Q: What does hybrid DFT (HSE06) give for the neutral point defect Pd_Sn in InPd8Sn2 (Immm, orthorhombic) (33-atom cell, from the pure elements) (remark: doubtful: it includes the strain energy of another functional's geometry)?
A: The defect formation energy is 2.71 eV.

Q: What does HISS give for a substitutional vanadium impurity at the Sc site (next to 4 As and 2 Se) in As2Sc5Se2 (Cmce, orthorhombic) (1 in 20)?
A: The electronic density of states near the Fermi level (within about 0.4 eV) is 0.512 states/eV per atom.

Task: estimate the EAM (force field) result for the (11-20) surface plane of AgCoCu5 (R3m, rhombohedral) (5.2 Å film).
Answer: surface formation energy 1.57 J/m^2

Task: estimate the GAM result for the (100) surface of Mn2Fe5 (P-1) (8.7 Å film).
Answer: total magnetic moment per atom 3.15 μ_B/atom

Q: What does rSCAN give for the (010) surface plane of HgMgS2 (Pmc21, orthorhombic) (21.0 Å film)?
A: The theoretical direct gap Eg,dir is 1.744 eV.

Task: estimate the DFT (r2SCAN) result for the (10-10) surface plane of AlCuZr (P-62m, hexagonal) (5.7 Å film).
Answer: vacuum work function 3.51 eV

Q: What does SevenNet-l3i5 (machine-learned potential) give for AlCoRh2 (Fm-3m, cubic)?
A: The longitudinal acoustic velocity (polycrystalline average) is 5.482 km s⁻¹, the polycrystalline shear wave velocity is 2.250 km s⁻¹ and the Debye temperature ΘD from the average sound velocity is 319.0 K.

Task: estimate the hybrid DFT (HSE06) result for C4In2P2ScTi7 (Cm, monoclinic) (close pair) (remark: doubtful: it includes the strain energy of another functional's geometry).
Answer: pair interaction energy (negative = attractive) 0.233 eV

Q: What does DFT-PBEsol give for Mn5Nb6Ru (Immm, orthorhombic) (remark: doubtful: the average over energy may be far from the value at the Fermi level itself, and can even change the other way)?
A: The electronic density of states near the Fermi level (within about 0.4 eV) is 0.687 states/eV per atom.

Task: estimate the DFT-PBEsol result for Cs2SrZn2S4 (C2/m).
Answer: theoretical direct gap Eg,dir 2.334 eV

Task: estimate the SOGGA result for the (10-10) surface plane of Co5Fe6Ni (P-3m1, trigonal) (10.3 Å film) (remark: doubtful: it includes the strain energy of another functional's geometry).
Answer: surface formation energy 2.95 J/m^2

Q: What does OFR2 give for the point defect Pd_Ag (site 4 of 4) in Ag4CdGe2S7 (Cc, monoclinic) (1 in 8)?
A: The theoretical largest energy gap near the Fermi level is 0.308 eV and the theoretical electronic gap between occupied and empty levels is 0.308 eV.

Q: What does WC give for the (010) surface of Sc2Te3 (P21/m) (4.1 Å film) (remark: doubtful: it includes the strain energy of another functional's geometry)?
A: The surface formation energy is 0.48 J/m^2.

Q: What does DFT-PBEsol give for Mn4AlSnC2 (P-6m2) (remark: not the ground state)?
A: The ΔEf is -0.10 eV/atom.

Task: estimate the GW (G₀W₀@r2SCAN) result for the (11-20) surface plane of AlAsInSb (P3m1, trigonal) (8.6 Å film).
Answer: theoretical direct gap Eg,dir 2.304 eV

Task: estimate the DFT-PBEsol result for silver indium diselenide (R-3m, rhombohedral).
Answer: cell parameter a 3.939 Å and cell length c 19.36 Å
Experiment gives AgInSe2 (R-3m) a = 3.947, c = 19.884 Å (α-NaFeO2 type, 300 K, metastable high-pressure phase at 1 bar).